Computed values

the dissociation of Ru(acac)3* into Ru(acac)2* and acac* on Ru(10-15) with 5.9 preadsorbed O atoms per nm² (1.69 nm² cell, acac: acetylacetonate) was studied in rev-vdW-DF2 (remark: this method missed its lab check on clean surfaces' barriers; the layer rearranges into a higher form than its reference, and a lower one may exist; the search may have missed a lower arrangement of the layer), where its ETS − EIS, with the adsorbed reactant as initial state equals 0.67 eV and its ETS − E(gas-phase reactant) equals -2.49 eV.
Within rev-vdW-DF2, the reaction Rh(EtCp)(cod)* → Rh(cyclo[CH2CH2CHCHCH2CHCHCH])(EtCp)* + H* on Rh(111) precovered with 1.3 (EtCp) per nm² (1.57 nm² cell, cod: 1,5-cyclooctadiene) (remark: this method missed its lab check on clean surfaces' barriers) is found to have an ETS − EIS, with the adsorbed reactant as initial state of 0.54 eV and a change in apparent activation energy relative to the clean surface, both measured from the gas phase of 0.18 eV.